Calculated properties

Ge–Si bond oxidation in GeH2(SiH3)-SiH3 (SiGe cluster model) by aqueous H2O2, 1 further explicit water, etchant at 1 mol/L, an alternative to the lowest path found, one-step oxidation
functional: ωB97M-V/SMD//B3LYP-D4
remark: this method missed its lab check; ωB97M-V's barriers for Ge and SiGe are far above those from measured etch rates
Gibbs energy barrier at 25 °C (largest rise from the reactants or any minimum reached first): 141.5 kJ/mol

H3PO4-mediated aqueous cleavage of the Hf-O bond, doped/mixed HfO2 cluster model Hf(OH)3-OY(OH)2(H2O), 3 further explicit waters, etchant at 1 mol/L, a path on which the metal first binds the new group
functional: ωB97M-V/SMD//B3LYP-D4
remark: this method missed its lab check; the metal has fewer neighbors than in many solids, so may react far more easily than its film; the metal may hold too few waters; ωB97M-V's barriers on metals are below measured ones; forms with a further bridge, which can be much lower, were left out
Gibbs energy barrier at 25 °C (largest rise from the reactants or any minimum reached first, even off the path): 48.7 kJ/mol
log10 of the Eyring rate per bond in s⁻¹ (25 °C, 1 mol/L of etchant): 4.3

aqueous-phase Si–C scission by HF in the Si(OH)3-CH2SiH3 cluster model of SiC or SiCO, 3 further explicit waters, etchant at 1 mol/L, an alternative to the lowest path found, associative path
functional: DLPNO-CCSD(T)/CBS//B3LYP-D4 plus ωB97M-V/SMD solvation
remark: this method missed its lab check
Gibbs energy barrier at 25 °C (largest rise from the reactants or any minimum reached first): 170.2 kJ/mol

Si-H bond of Si(SiH3)2(OH)-H, a cluster model of Si, cleaved in water by HF with H3O⁺, 3 further explicit waters, etchant at 1 mol/L, its parts already together, associative path
functional: PBE0-D3(BJ)/SMD//B3LYP-D4
remark: this method missed its lab check
Gibbs energy barrier at 25 °C (largest rise from the reactants or any minimum reached first): 64.4 kJ/mol
log10 of the Eyring rate per bond in s⁻¹ (25 °C, 1 mol/L of preassociated etchant): 1.5

the aqueous cleavage of the Si-O bond of Si(OH)2-O in the ring Si(OH)2O(SiH2O)4 (a cluster model of SiO2) by two HF, 3 further explicit waters, etchant at 1 mol/L, its parts already together, associative path
functional: PBE0-D3(BJ)/SMD//B3LYP-D4
remark: this method missed its lab check
Gibbs energy barrier at 25 °C (largest rise from the reactants or any minimum reached first): 54.0 kJ/mol
log10 of the Eyring rate per bond in s⁻¹ (25 °C, 1 mol/L of preassociated etchant): 3.3

NH3-assisted Si-Ge hydrolysis step in aqueous etching of SiGe (modeled by the Si(GeH3)2(OH)-GeH3 cluster), 3 further explicit waters, etchant at 1 mol/L, direct path with no adduct
functional: LC-ωPBE-D3(BJ)/SMD//B3LYP-D4
remark: this method missed its lab check; ωB97M-V's barriers for Ge and SiGe are far above those from measured etch rates
Gibbs energy barrier at 25 °C (largest rise from the reactants or any minimum reached first): 60.3 kJ/mol
log10 of the Eyring rate per bond in s⁻¹ (25 °C, 1 mol/L of etchant): 2.2

Si-O bond breaking by H2O2(aq), without O-O scission, in SiO2 modeled as a SiF3-OSiH3 cluster, 3 further explicit waters, etchant at 1 mol/L, associative path
functional: DLPNO-CCSD(T)/CBS//B3LYP-D4 plus ωB97M-V/SMD solvation
remark: this method missed its lab check
Gibbs energy barrier at 25 °C (largest rise from the reactants or any minimum reached first): 74.8 kJ/mol
log10 of the Eyring rate per bond in s⁻¹ (25 °C, 1 mol/L of etchant): -0.3

NH2O⁻-induced rupture of the Si–C bond of Si(OH)2F-CH2SiH3 (a molecular model of SiC or SiCO) in aqueous media, 3 further explicit waters, etchant at 1 mol/L, an alternative to the lowest path found, associative path
functional: r2SCAN-D4/SMD//B3LYP-D4
remark: this method missed its lab check
Gibbs energy barrier at 25 °C (largest rise from the reactants or any minimum reached first): 141.3 kJ/mol